DFT results

1. bcc sodium: revPBE a 4.284 Å; vs lab value: a = 4.225 Å
2. monoclinic boron sulfide in P21/c: r2SCAN+D4 a 4.002 Å, lattice parameter b 10.739 Å, unit-cell parameter c 18.763 Å, β angle 97.48 °